Simulation summary

Task: estimate the DFT-r2SCAN result for a neutral missing O atom (next to 2 Ga and 2 Mg) in rhombohedral AlGa₃Mg₂O₈ (R3m, No. 160) (supercell of 28 atoms).
Answer: mean outward NN displacement Δr around the defect -0.070 Å and greatest distance moved by any host atom 0.521 Å

Q: What does DFT-r2SCAN give for orthorhombic HgZnCu₄Ge₂Se₆Te₂ (Amm2, No. 38)?
A: The formation energy per atom is -0.29 eV/atom.